First-principles data

crystal; space group; method; net magnetization [μB/atom]
LaSnF; P4/nmm; DFT (r2SCAN); 0.00
Mg2SnTa2O9; R-3c; hybrid DFT (HSE06); 0.00
Pb3La5Ge; P63/mcm; DFT (r2SCAN); 0.00
Ni7CoB8; Cmm2; DFT (r2SCAN); 0.00
Al33Ga2Au10N35; P3m1; DFT (r2SCAN); 0.01
fcc scandium trihydride; -; DFT (r2SCAN); 0.00
SrAg4Au; P-6m2; DFT (PBEsol); 0.00
(C2H6)(CH4)(HCl)2(PBrF2); P1; r2SCAN+rVV10; 0.00
BiSbF6; Pmn21; DFT (r2SCAN); 0.00
VFe2F6; P42/mnm; r2SCAN+U; 0.00
LaInBiSb; C2/m; r2SCAN+rVV10; 0.00
CuAgP4; Pc; DFT (r2SCAN); 0.00
PtCdCuO4; P2/m; r2SCAN+rVV10; 0.00
boron oxyfluoride; Pca21; DFT (r2SCAN); 0.00
Bi2Sb; Imma; r2SCAN+rVV10; 0.00
Nb2BAs; P63/mmc; DFT (r2SCAN); 0.00